Computed values

A surface Cu atom (bonded to 9 Cu, and to C of the adsorbate; level with the adsorbate-free surface's top heavy atom; one of 3 alike) beside the adsorbed product of the step Ni(CO)4 → Ni(CO)3* + CO* on pristine Cu(111) (adsorbed at an areal density of 1.14/nm²) was studied in r2SCAN+rVV10 (remark: the product may have lower forms), where its shortest bond length Cu-Cu equals 2.49 Å, its longest bond length Cu-Cu equals 2.55 Å and its bond length Cu-C (to the adsorbate) equals 2.03 Å.